Simulation summary

With DFT-r2SCAN, we obtain for titanium-doped 4H-SiC (P6_3mc) containing 3.0×10²¹ cm⁻³ of substitutional Ti_C (6.25% of that sublattice) (charge-neutral periodic doping, quasicubic site bonded to 4 silicon atoms, cell fixed to the undoped r2SCAN lattice, dopant site symmetry m, no spin-orbit interaction) (remark: not checked against measurements; the structure may be peculiar to so small a cell) a computed mean energy of the second-lowest Ti d level in the gap (above the valence band edge) of 1.96 eV, a computed bottom of the second-lowest Ti d level in the gap (above the valence band edge) of 1.56 eV, a computed top of the second-lowest Ti d level in the gap (above the valence band edge) of 2.54 eV, a filling of the second-lowest Ti d level in the gap of 100 % and a share on Ti of the second-lowest Ti d level in the gap of 51 %.